Computed values

## AlFe4Hf3 in P4/mmm, no. 123
r2SCAN + spin-orbit coupling results
orbital moments (spins along c, Al): -0.004 μB
orbital moments (spins along a, Al): -0.005 μB

## Sc8MnAl2 in Immm
r²SCAN results
Curie Weiss temperature: 177 K

## HgBiCl3 in P-1, no. 2
r2SCAN+rVV10 results
field gradient Vzz (Hg): -26.6 ×10²¹ V/m²
field gradient's asymmetry (Hg): 0.43

## Au2Mg3Ca2 in C2/m, no. 12
r²SCAN results
field gradient Vzz (Au): 9.69 ×10²¹ V/m²
field gradient's asymmetry (Au): 0.55

## SnCoSc in P4/nmm, no. 129
r2SCAN + spin-orbit coupling results
magnetic anisotropy constant: 0.054 MJ/m³
magnetic anisotropy energy: 0.019 meV per magnetic atom

## Sr3Bi2Te2S4 in R-3m
r2SCAN+rVV10 and r2SCAN results
hole polaron mass: 1.7 m_e

## RhCa2Rb3O6 in C2/m, no. 12
r2SCAN shifted to the HSE06 gap results
refractive index at 589 nm: 1.04
direct absorption at 589 nm: 5.7 per μm

## AuCu2Pd5 in Immm, no. 71
r²SCAN results
field gradient Vzz (Au): -7.98 ×10²¹ V/m²
field gradient's asymmetry (Au): 0.73

## polar orthorhombic zirconium(IV) oxide, W substitutional on Zr (W_Zr)
r2SCAN with HSE06 band edges results
remark: further charges may be stable
transition level above valence band (-1/-3): 4.79 eV
transition level below conduction band (-1/-3): 0.71 eV
transition level above valence band (-3/-4): 5.21 eV
transition level below conduction band (-3/-4): 0.28 eV

## SnPt2Pd8 in C2/m, no. 12
r²SCAN results
field gradient Vzz (Pt): -5.66 ×10²¹ V/m²
field gradient's asymmetry (Pt): 0.13

## Ni6CrMo in Fmmm, no. 69
r2SCAN + spin-orbit coupling results
orbital moments (spins along a, Cr): 0.014 μB
orbital moments (spins along c, Mo): 0.000 μB
orbital moments (spins along c, Cr): -0.006 μB

## AuPd2Sr6 in P-31m, no. 162, Au-197 Mossbauer data
r²SCAN results
quadrupole splitting (Au): 0.03 mm/s

## Cmcm BaPd(010) on P-3m1 CaMg2Bi2(10-11)
r2SCAN+rVV10 with HSE06 band edges results
remark: this method failed a lab check: a barrier's change between two metals on one substrate
hole barrier: -0.02 eV

## TmTl2CsCl6 in R3, no. 146
r2SCAN+rVV10 results
remark: 4f levels left out
calculated band gap with spin-orbit coupling: 4.23 eV
calculated least direct gap with spin-orbit coupling: 4.33 eV

## GeRuS in Pmn21
r2SCAN + spin-orbit coupling results
remark: The undoped crystal's own electrons and holes change the coefficient by 10 μV/K or more up to 10¹⁸ per cm³ at 600 K and up to 10¹⁹ at 900 K, and the second set's often at heavier doping and lower temperature too. Those values, of which some even have their sign reversed, hang on the gap, and on giving electrons and holes the same relaxation time. r2SCAN usually makes a gap too narrow
undoped conductivity over relaxation time (300 K): 2.7e-06 ×10¹⁸ per Ω m s

## CoP2O7 in P21
r2SCAN+U results
distance to the next valence band of its spin: 0.00 eV

## TiNi2Pd6 in C2/m
r2SCAN + spin-orbit coupling results
orbital moments (spins along [0.08 0 1], Ti): -0.004 μB
orbital moments (spins along [0.08 0 1], Ni): 0.070 μB

## cubic double perovskite barium magnesium tungstate, Co substitutional on Mg (Co_Mg), under the most favorable growth conditions for the defect
r2SCAN with HSE06 band edges results
remark: further charges may be stable
formation energy with Fermi level at valence band top (charge 0): 0.01 eV

## IrCo2Fe in Fm-3m, no. 225, Ir-193 Mossbauer data
r²SCAN results
quadrupole splitting (Ir): 0.00 mm/s

## Nb2Mg3O8 in Cmce, no. 64, Nb-on-Mg antisite defect (Nb_Mg), position 4a, x/a = 0, y/b = 0, z/c = 0
r2SCAN with HSE06 band edges results
zero phonon line (hole capture at charge +1): 3.45 eV
relaxation energy (hole capture at charge +1): 0.71 eV
mean phonon energy (hole capture at charge +1): 88 meV
lower bound on the Huang Rhys factor (hole capture at charge +1): 8.1
classical barrier to nonradiative capture (hole capture at charge +1): 2.65 eV
emission peak if radiative (hole capture at charge +1): 2.74 eV

## Lu2(CN2)3 (lutetium carbodiimide) in R-3c, no. 167, T = 300 K
r²SCAN results
frequency below which heat is carried (50%): 45 cm-1
frequency below which heat is carried (90%): 139 cm-1

## BaSrAg in I4mm
r²SCAN results
quadrupole coupling size (Sr): 8.03 MHz
highest NQR line (Sr): 1.34 MHz
field gradient Vzz (Ag): 2.02 ×10²¹ V/m²
field gradient's asymmetry (Ag): 0.00

## PrZn3P3 in P63/mmc, electrons
HSE results
highest power factor over relaxation time (300 K): 13 ×10¹⁰ W/(m K² s)
highest power factor over relaxation time (600 K): 38 ×10¹⁰ W/(m K² s)

## Rb2Ce2ScS6 in C2/m
HSE results
sizes of the largest moments within atomic spheres (Ce): 0.99 μB

## LaAuSb2 in P4/nmm
revPBE+D3 results
bulk modulus: 77 GPa

## Ti2NiGe2 in C2/m
r²SCAN results
universal anisotropy index: 0.19

## Rb2P3 in Fmmm, no. 69
HSE06 + spin-orbit coupling results
undoped conductivity over relaxation time (a, 600 K): 6e-06 ×10¹⁸ per Ω m s
undoped conductivity over relaxation time (a, 900 K): 0.0010 ×10¹⁸ per Ω m s
undoped conductivity over relaxation time (b, 600 K): 1e-05 ×10¹⁸ per Ω m s
undoped conductivity over relaxation time (b, 900 K): 0.0016 ×10¹⁸ per Ω m s
undoped conductivity over relaxation time (c, 600 K): 9.8e-06 ×10¹⁸ per Ω m s
undoped conductivity over relaxation time (c, 900 K): 0.0012 ×10¹⁸ per Ω m s

## TaLaBa2O6 in C2/m, no. 12, Ba-on-La antisite defect (Ba_La), under the most favorable growth conditions for the defect
r2SCAN with HSE06 band edges results
formation energy with Fermi level in mid gap: -0.36 eV

## MoO2ICl in Cc, no. 9
r2SCAN+rVV10 shifted to the HSE06 gap results
direct absorption at 589 nm: 33 per μm
efficiency of an ideal solar cell 0.5 μm thick by direct absorption: 32.4 %

## Ag3Br5 in P-1, no. 2
r2SCAN+rVV10 shifted to the HSE06 gap results
direct absorption at 589 nm: 3.0 per μm

## GaCr2V in Ama2, no. 40
r2SCAN + spin-orbit coupling results
orbital moments (spins along [−0.82 1 0], V): -0.021 μB

## Pt9Cr2V in P4/mmm, no. 123
r2SCAN + spin-orbit coupling results
magnetic anisotropy constant: -0.29 MJ/m³
magnetic anisotropy energy: -0.11 meV per magnetic atom